[r2SCAN] amorphous multicomponent oxide with In, Ga and Zn cations in a mole ratio of 2:1:3, H atom (of a hydroxyl; nearest O at 0.972 and 2.11 Å; its O has Ga at 2.04 Å (which has 5 O), Zn at 2.17 Å (6 O), In at 2.36 Å (5 O)) at interstitial H (charge +1; as a hydroxyl; nearest metals Ga at 2.5 Å, In at 2.5 Å, Ga at 2.8 Å, Zn at 2.9 Å and In at 2.9 Å) (remark: such values missed their lab check, which had only other elements; a learned potential made the glass): C_Q(²H) = 0.276 MHz, quadrupolar asymmetry parameter ηQ = 0.07